formula, symmetry, functional, electron effective mass m* [m_e]
CuScSnTe3, P21/m, r²SCAN+rVV10, 0.34
C10H8I2N2Zn, "C2/c, no. 15", r²SCAN+rVV10, 4.50
LuAlCO, "P63mc, no. 186", DFT (r2SCAN), 0.46
Tl3Tm3NpS8, R-3m, r²SCAN+rVV10, 4.30
SrIrIO6, "P312, no. 149", DFT (r2SCAN), 1.30
RbCdAsO4, "R-3, no. 148", DFT (r2SCAN), 0.45
TlMn2Br6, P-31m, r²SCAN+U+rVV10, 0.61
SrHoIO6, "P-31c, no. 163", DFT (r2SCAN), 0.71